With PBEsol+DMFT, we obtain for HfNi₄S₄ (hafnium nickel sulfide) in I4̄2m (under biaxial strain of +0.5% in the (110) plane) a calculated band gap of 0.00 eV.
Calculations on BaMo₂O₅ (barium molybdenum oxide) in C2/m (using the BaTi₂O₅ cell parameters) with DFT-PBEsol yield a calculated band gap of 0.00 eV.
Calculations on Ga₃TeSe₂ in C2/m with HSE12 yield a calculated band gap of 2.24 eV.
With DFT-HSE06, we obtain for intermetallic Au₂GaPb₂ in Cmc2₁ (uniaxial [100] strain of -1.5%) a calculated band gap of 0.00 eV.
With MN12-SX, we obtain for RbTlLi₂Cd₂Te₄ in C222 a calculated band gap of 2.20 eV.
With r2SCAN+D3(BJ), we obtain for SiCl₄ in I4̄3m a calculated band gap of 6.36 eV.
Measurements on CeRu4Sb12 (Im-3) find an optical gap of 0.05 eV (filled skutterudite, optical). With WC, we obtain for skutterudite CeRu₄Sb₁₂ (remark: doubtful: the gap is so narrow that the bands may be crossed or inverted) a calculated band gap of 0.12 eV.
Calculations on Ir₇NiGe₄ (iridium nickel germanide) in C2/m with DFT-r2SCAN yield a calculated band gap of 0.00 eV.
Calculations on Mg4CdZnS6 in P2/m (at 2 GPa) with optB88-vdW yield a calculated band gap of 1.42 eV.
Calculations on C14H12Ag2F6N4O4 in P-1 with DFT (LDA) yield a calculated band gap of 2.63 eV.
With MGGAC, we obtain for Fe₂CoNiB₄ (iron cobalt nickel boride) in Amm2 (under biaxial strain of +1% in the (010) plane) a calculated band gap of 0.00 eV.
Calculations on CH2ClI in Pna21 (at 2 GPa) with DD-RSH-CAM yield a calculated band gap of 5.35 eV.
Calculations on Pb₄SnS₃Se₂ in I4/mmm (uniaxially strained by +2% along [110], zero transverse strain) with DFT-HSE06 yield a calculated band gap of 0.56 eV.
Calculations on Rb₂Pb₃Te₅ (rubidium lead telluride) in C2/m (using the Rb₂Ge₃Te₅ cell parameters) with N12 (remark: doubtful: the gap is so narrow that the bands may be crossed or inverted) yield a calculated band gap of 0.05 eV.
Calculations on Hf₂NbSe₂Te₄ in P3m1 (under biaxial strain of +4.5% in the (0001) plane) with LDA (VWN) yield a calculated band gap of 0.00 eV.
Calculations on PbZn5S6 in P3m1 with HSE06@PBE yield a calculated band gap of 1.43 eV.
With DFT-PBEsol, we obtain for Mg2Al in P21/m a calculated band gap of 0.00 eV.
Calculations on VFeIrNi in Pmmm (-0.5% biaxial strain in the (001) plane) with DFT-PBEsol (remark: doubtful) yield a calculated band gap of 0.00 eV.
Calculations on Hf2Te in C2/m (+3% biaxial strain in the (001) plane, other dimensions held) with DFT-HSE06 yield a calculated band gap of 0.00 eV.
Experiment gives YS (Fm-3m) a band gap of 0 eV (a metal, no gap). Calculations on YS (yttrium sulfide) in F4̄3m with rSCAN yield a calculated band gap of 0.00 eV.
Measurements on unstrained S (Fddd) find a band gap of 2.65 eV (298 K). With HSE06+D3(BJ), we obtain for cyclododecasulfur (S) (under biaxial strain of +3% in the (001) plane) a calculated band gap of 3.31 eV.
With DFT-HSE06, we obtain for intermetallic Ta₂V₄FeIr in Pm (uniaxial [010] strain of +0.5%) a calculated band gap of 0.00 eV.
With revM11, we obtain for Ba₃SrPd₄Te₄ (barium strontium palladium telluride) in C2 (+1.5% equibiaxial strain in (010), other strain components zero) a calculated band gap of 4.91 eV.
With DFT (LDA), we obtain for CsRbCaFeH₆ in P3m1 a calculated band gap of 0.24 eV.
Experimentally, unstrained Bi2Te2Se (R-3m) has a band gap of 0.3 eV. With optB88-vdW, we obtain for kawazulite (Bi₂Te₂Se) (uniaxial [11̄00] strain of +1.5%) a calculated band gap of 0.16 eV.
Calculations on C₃H₅AuClN in P2₁/m (at 2 gigapascals) with r2SCANh yield a calculated band gap of 4.04 eV.
With v2-sregTM, we obtain for intermetallic Fe₂Ru₉Cu in P4/mmm (under biaxial strain of +1.5% in the (001) plane) a calculated band gap of 0.00 eV.
Calculations on Y₂C₃N₆ in R3̄c with DFT-HSE06 yield a calculated band gap of 5.27 eV.
Calculations on In3Al2N2P3 in R3m (-3% biaxial strain in the (0001) plane, other dimensions held) with DFT-PBEsol yield a calculated band gap of 0.00 eV.
Calculations on MgLa2SnO6 in R-3 with DFT-HSE06 yield a calculated band gap of 5.97 eV.
Calculations on YLuFe2In4 in Amm2 with DFT-r2SCAN yield a calculated band gap of 0.00 eV.
With HSE06@PBE, we obtain for ordered GeS₀.₅Te₀.₅ in R3m (under biaxial strain of +1.5% in the (0001) plane) a calculated band gap of 0.45 eV.